Simulation summary

1. superlattice of alternating (111) layers of perovskite SrTiO₃ and SrZrO₃, alternating 1 and 1 cation planes, zero stress: DFT (PBEsol) (remark: not checked against measurements) energy relative to 0.5 perovskite SrTiO3 + 0.5 perovskite SrZrO3 63.7 meV per formula unit